Compound  Space group  Theory  Remark  ΔE_f [eV atom⁻¹]  experiment
In₇P₅Sb₂  R3m, No. 160  DFT (r2SCAN)  -  -0.29  -
BiSbO₄  I4₁/a, No. 88  DFT (r2SCAN)  -  -1.39  -
Ca₂FeCo₃Si₄  C222, No. 21  PET-OMat-S (machine-learned potential)  -  -0.59  -
AuGeAs  P3m1, No. 156  optB86b-vdW  -  0.07  -
InGa5AlP7  R3m  r2SCAN+SOC  -  -0.52  -
Ba₂CaSe₃  P3̄m1, No. 164  SevenNet-l3i5 (machine-learned potential)  -  -2.02  -
stannite Cu2HgGeTe4  I-42m  hybrid DFT (HSE06)  -  -0.23  -
Sn11C  P3m1  MACE-MPA-0 (machine-learned potential)  -  0.28  -
PbMgSnS₃  P3m1, No. 156  MACE-MPA-0 (machine-learned potential)  -  -0.73  -
CaScGa  P4/nmm  DFT (r2SCAN)  -  -0.47  -
Mg₂ScAu  P4mm, No. 99  DFT (LDA)  -  -0.43  -
vacancy-ordered double perovskite Cs₂TiCl₆  -  DFT (PBEsol)  -  -1.92  formation enthalpy -1797 kJ/mol
NaRa2O6Cl  Fm-3m  hybrid DFT (HSE06)  -  -1.11  -
PbZnSeTe  R3m, No. 160  r2SCAN+rVV10  -  -0.45  -
LuInNb₂O₈  Cm, No. 8  SevenNet-0 (machine-learned potential)  -  -2.65  -
CdHg₅S₄Se₂  P1, No. 1  r2SCAN+D3(BJ)  -  -0.36  -
Ag₂CdSiS₃Se  Cm, No. 8  MACE-MPA-0 (machine-learned potential)  -  -0.43  -
AgHg₂InS₄  I4̄2m, No. 121  r2SCAN+SOC  -  -0.42  -
Ni2AuGa  P4/mmm  DFT (LDA)  -  -0.27  -
YCuPdIn  F4̄3m, No. 216  WC  doubtful: it includes the strain energy of another functional's geometry  -0.57  -
Ni₂Ge  Pmmn, No. 59  DFT (r2SCAN)  -  -0.22  Ni2Ge (Pnma): formation enthalpy -26.3 kcal/mol, or -0.38 eV/atom (298 K)
Ba4PI5  C2/m  DFT (r2SCAN)  -  -2.03  -
Ti2PdAgAl2  P-6m2  SCAN+rVV10  -  -0.53  -
NaCaCdSb  F4̄3m, No. 216  PBEsol+D3(BJ)  -  -0.52  -